First-principles data

Within r²SCAN, the (100) surface of GaPtV6 in Pm-3 (terminated by V2Ga over V and, on the other side, terminated by V over V2Pt) is found to have a mean E_surf of 2.45 J/m2 and a mean tensile surface stress τ (in-plane average) of 2.0 N/m. The (100) surface of MgSr4Zn in P4/mmm (terminated by Sr2Mg over Sr2Zn and, on the other side, terminated by Sr2Zn over Sr2Mg) was studied in r²SCAN, where its mean E_surf equals 0.60 J/m2 and its mean tensile surface stress τ (in-plane average) equals 0.2 N/m. The (001) surface of BaPdSn3 in I4mm (terminated by Ba over Sn and, on the other side, terminated by Pd over 2 Sn) was studied in r²SCAN, where its mean E_surf equals 0.75 J/m2 and its mean tensile surface stress τ (in-plane average) equals -0.2 N/m. The (101) surface of As4BeCdGe2 in I-4 (terminated by a half layer of Cd over As) was studied in r²SCAN, where its mean E_surf equals 0.80 J/m2 and its mean tensile surface stress τ (in-plane average) equals 0.7 N/m. Within r²SCAN, the (110) surface of A15 V3Ga in Pm-3n (ending in 2 V over V and, on the other side, ending in 2 Ga over 2 V) is found to have a mean E_surf of 2.47 J/m2 and a mean tensile surface stress τ (in-plane average) of 2.0 N/m. Within r²SCAN+rVV10, the (20-1) surface of CuInMg2Se4 in Cm (terminated by Mg over Se and, on the other side, terminated by In over Se) is found to have a mean E_surf of 0.54 J/m2 and a mean tensile surface stress τ (in-plane average) of 0.2 N/m. The (110) surface of B36CSc2Si9 in Cm (terminated by B over SiB2 and, on the other side, terminated by Sc over SiB) was studied in r²SCAN, where its mean E_surf equals 2.47 J/m2 and its mean tensile surface stress τ (in-plane average) equals 1.0 N/m. Within r²SCAN, the (110) surface of GeIr3 in I4/mcm (terminated by Ir2Ge2 over Ir and, on the other side, terminated by Ir over 2 Ir) is found to have a mean E_surf of 2.76 J/m2 and a mean tensile surface stress τ (in-plane average) of 2.6 N/m. The (0001) surface of Al5Ir2 in P63/mmc (terminated by Al over 3 Al and, on the other side, terminated by 3 Al over Ir4Al3) was studied in r²SCAN, where its mean E_surf equals 1.48 J/m2 and its mean tensile surface stress τ (in-plane average) equals 1.1 N/m. Within r²SCAN+rVV10, the (10-14) surface of CaSSeSr in R3m (terminated by CaSSeSr over CaSSeSr) is found to have a mean E_surf of 0.56 J/m2 and a mean tensile surface stress τ (in-plane average) of 0.9 N/m. Within r²SCAN, the (101) surface of Fe2Ge2Mn in Pmma (terminated by Ge over MnFe and, on the other side, terminated by Ge over Fe) is found to have a mean E_surf of 1.44 J/m2 and a mean tensile surface stress τ (in-plane average) of 0.9 N/m. Within r²SCAN, the (311) surface of GeIrV in F-43m (terminated by Ir over Ge and, on the other side, terminated by V over Ge) is found to have a mean E_surf of 2.61 J/m2 and a mean tensile surface stress τ (in-plane average) of 1.5 N/m. The (110) surface of Cu2Ga2Se3Te in C2 (terminated by Cu over Se and, on the other side, terminated by Se over Ga and Se) was studied in r²SCAN, where its mean E_surf equals 0.46 J/m2 and its mean tensile surface stress τ (in-plane average) equals -0.2 N/m. The (001) surface of CdMgP4Sn2 in I-4 (terminated by a half layer of CdSn over 2 P) was studied in r²SCAN+rVV10, where its mean E_surf equals 0.96 J/m2, its energy of occupied surface states above the valence band maximum equals 0.15 eV, its onset of empty surface states below the bulk CB edge equals 0.66 eV and its mean tensile surface stress τ (in-plane average) equals 0.8 N/m. Within r²SCAN, the (0001) surface of Al2Pt3Zr in P63/mmc (terminated by Pt over Al and, on the other side, terminated by Al over Pt) is found to have a mean E_surf of 1.91 J/m2 and a mean tensile surface stress τ (in-plane average) of 2.0 N/m. The (201) surface of Nb2Te3 in C2/m (terminated by Nb over Te, a half layer of Te and Te and, on the other side, terminated by a half layer of Te over Nb) was studied in r²SCAN+rVV10, where its mean E_surf equals 0.62 J/m2 and its mean tensile surface stress τ (in-plane average) equals 0.8 N/m. The (10-11) surface of FeNb4S8 in P63/mmc (ending in half a plane of S over half a plane of Fe, half a plane of S, 2 S and 4 Nb) was studied in r²SCAN, where its mean E_surf equals 1.07 J/m2 and its mean tensile surface stress τ (in-plane average) equals 0.7 N/m. The (11-21) surface of GeHfMn in P-62m (terminated by 2 Ge over 2 Hf and, on the other side, terminated by MnGe over Hf) was studied in r²SCAN, where its mean E_surf equals 1.79 J/m2 and its mean tensile surface stress τ (in-plane average) equals 1.5 N/m. The (101) surface of Cu2LuO4 in I41/a (terminated by O over LuO and, on the other side, terminated by O over O and 3 Cu) was studied in r²SCAN, where its mean E_surf equals 1.60 J/m2 and its mean tensile surface stress τ (in-plane average) equals 1.1 N/m. Within r²SCAN, the (001) surface of Ca2MgRh4Ge3 in P-4m2 (ending in half a plane of Ca over Ge and, on the other side, ending in half a plane of Ca over Rh) is found to have a mean E_surf of 1.33 J/m2 and a mean tensile surface stress τ (in-plane average) of 1.1 N/m. Within r²SCAN, the (001) surface of CuGa4RhSc2 in Amm2 (terminated by Sc over 2 Ga and Rh and, on the other side, terminated by Sc over 2 Ga and Cu) is found to have a mean E_surf of 1.34 J/m2 and a mean tensile surface stress τ (in-plane average) of 0.4 N/m. The (100) surface of CuFeMnS4 in P4122 (terminated by 2 S over 2 Fe and, on the other side, terminated by Cu2MnFeS4 over 2 S and 2 Mn) was studied in r²SCAN, where its mean E_surf equals 0.71 J/m2 and its mean tensile surface stress τ (in-plane average) equals 0.5 N/m. The (101) surface of distrontium iridium tetroxide in I4/mmm (terminated by a half layer of O over IrO and, on the other side, terminated by a half layer of O over Sr) was studied in r²SCAN, where its mean E_surf equals 1.18 J/m2 and its mean tensile surface stress τ (in-plane average) equals 0.2 N/m. Within r²SCAN, the (001) surface of yttrium molybdate in Pba2 (terminated by O over Mo and O and, on the other side, terminated by O over Mo and 2 O) is found to have a mean E_surf of 0.59 J/m2, an energy of occupied surface states above the valence band maximum of 0.35 eV and a mean tensile surface stress τ (in-plane average) of 1.3 N/m.